Crystal, Space group, System, Method, Remark, Specific surface energy [J m⁻²]
Fe3 Pd5, "P4/mmm, tetragonal", "(110) slab, 9.6 Å thick layer", HSEsol, doubtful: it includes the strain energy of another functional's geometry, 1.75